First-principles data

| crystal | space group | system | theory | remark | result |
|---|---|---|---|---|---|
| 4H-SiC | P6_3mc | Si-site vacancy paired with an interstitial H atom (V_Si–H_i), 4H polytype, charge -2, C1 but nearly Cs symmetry, local vibrational mode: the highest of 3, mainly a stretch of C-H | r²SCAN | - | anharmonic fundamental wavenumber (along this mode alone) 2806 cm-1; anharmonic first-overtone wavenumber 5452 cm-1; anharmonic fundamental wavenumber (with D in place of H) 2089 cm-1; anharmonic H/D wavenumber ratio 1.344; anharmonic change of the wavenumber (from the harmonic one) -5.2 % |
| short-circuited Ru(0001)/Hf0.5Zr0.5O2(111)/Ru(0001) capacitor with a polar Pca2_1 film | - | 6 cation planes thick, ordered alloy, hcp Ru strained to fit the film, abrupt single-domain model, polarization counted from cubic fluorite, with 1 O added for each outermost cation at its top interface, polarized away from the top interface, at the interface that the polarization points away from | r2SCAN+rVV10 | not checked against measurements; the film reconstructed here | areal density of contacts from the film's O to the electrode's Ru 33.1 per nm²; shortest length of contacts from the film's O to the electrode's Ru 2.00 Å; mean length of contacts from the film's O to the electrode's Ru 2.04 Å; areal density of contacts from the film's Hf to the electrode's Ru 4.4 per nm²; shortest length of contacts from the film's Hf to the electrode's Ru 3.60 Å; mean length of contacts from the film's Hf to the electrode's Ru 3.72 Å |
| TiN(100) (clean surface) | - | reaction RuO4 → RuO3* + O* at a full inhibitor layer of butylphosphonic acid (bound by BuPO3H2 → PC4H10O3* + ½ H2; 5.6 per nm²), less one molecule per cell,, A = 1.78 nm², P = 10 Pa | transition-state theory on r2SCAN+rVV10 | not checked against measurements; a surface atom is drawn up, over an unknown barrier; from a constrained structure, not a true saddle; its electronic state is in doubt; the adsorbed precursor is ionized, so this holds only at about one per cell; with estimated vibrations | log10 of the net rate per site in s⁻¹, ignoring competing reactions (150 °C) 4.3; log10 of the net rate per site in s⁻¹, ignoring competing reactions (250 °C) 4.3; log10 of the net rate per site in s⁻¹, ignoring competing reactions (350 °C) 4.2 |
| cleavage of the Si–N bond by aqueous F⁻ in the Si(OH)3-NHCH3 cluster model of SiCN | - | 3 added explicit waters, c(etchant) = 1 mol/L, along the associative path | LC-ωPBE-D3(BJ)/SMD//B3LYP-D4 | this method missed its lab check | Gibbs energy of the third intermediate relative to the separated reactants (adduct, 25 °C) 5.9 kJ/mol; Gibbs energy of the fourth transition state relative to the separated reactants (Si-N breaks, 25 °C) 21.9 kJ/mol; Gibbs energy of the product complex relative to the separated reactants (25 °C) 3.3 kJ/mol |